| compound | space group | case | method | remark | result | experimental value |
|---|---|---|---|---|---|---|
| HfZr5N6 | C2/m | neutral N interstitial, 24-atom cell | PBEsol | - | largest host-atom relaxation distance 0.301 angstrom | - |
| In<sub>2</sub>PtSr | Cmcm | - | MACE-MPA-0 (machine-learned potential) | - | average volume per atom 25 Å³/atom | - |
| BiSb<sub>3</sub>Te<sub>4</sub>Se<sub>2</sub> | - | neutral antimony-on-selenium antisite (SbSe) (site 2 of 2) in a sheet, periodic cell with 20 atoms | HSEsol | doubtful | M<sub>tot</sub> per cell 0.000 μB; largest local magnetic moment (spin contribution) 0.000 μB | - |
| manganese disulfide | Pa-3 | - | PBE | - | density of states within about 0.4 eV of the Fermi energy 0.533 states/eV per atom; spin polarisation near the Fermi level -95.03 %; largest local magnetic moment (spin contribution) 1.121 μB | MnS2 (pyrite, Pa-3): ordered moment 5 μB (for Mn) |
| SrCuFeO3(010) | Amm2, orthorhombic | 3.9 Å film | PBE | - | magnetic moment 0.6 μB/atom | - |
| CuW | P4/mmm | with -3% equibiaxial strain applied parallel to (001) | PBEsol | - | unit cell dimension a 2.540 angstrom; lattice parameter c 4.103 angstrom | - |
| IrPdGe | Pm | - | PBEsol | - | average volume per atom 15 Å³/atom | - |
| ScYSi<sub>2</sub>O<sub>7</sub> | C2 | - | PBE | - | Θ<sub>D</sub> (elastic) 598.4 K | - |
| cubic Ag2O | Pn-3m | (111) surface, 8.3 Å film | PBE+D3(BJ) | - | surface energy γ 0.8 J/m² | - |
| Janus SnSSe | - | nanosheet, N = 3 layers | PBE+D3(BJ) | - | m<sub>e</sub>* 0.36 m_0 | - |
| ZrMnO<sub>3</sub> | R-3 | - | LDA | - | largest local magnetic moment (spin contribution) 4.679 μB | - |
| zinc-blende boron phosphide | F-43m | (110)-oriented surface, d<sub>slab</sub> = 6.4 Å | rev-vdW-DF2 | - | EA 5.3 eV | - |